Computed values

With r2SCAN+rVV10, we obtain for orthorhombic LiSiAsTe in #29 a density of 3.99 g/cm3, a formation energy with respect to competing phases of 47 meV per atom and a cohesive energy per atom of 3.47 eV per atom.